Calculated properties

formula & symmetry & case & method & result \\
\hline
Ni$_{2}$CuIn$_{4}$ & R-3m & keeping the Ni$_{2}$CuSn$_{4}$ lattice & DFT-HSE06 & density of states within about 0.2 eV of the Fermi energy 0.375 states/eV per atom \\
HfTiZr$_{4}$Sn$_{4}$ & P4/m & - & DFT-HSE06 & E$_{f}$ -0.52 eV atom⁻¹ \\